DFT results

We ran r2SCAN meta-GGA on glassy Al₂O₃-SiO₂-P₂O₅ (molar ratio 43.7:41.3:15.1) (remark: a learned potential made the glass) and found that its static dielectric constant is 5.80.